We ran r2SCAN+rVV10 on ZnSnAsP (I212121) and found that its net magnetization is 0.00 μ_B/atom.

When Bi6TiO8(PO4)2 (C2) is calculated with r2SCAN+rVV10, the net magnetization is 0.00 μ_B/atom.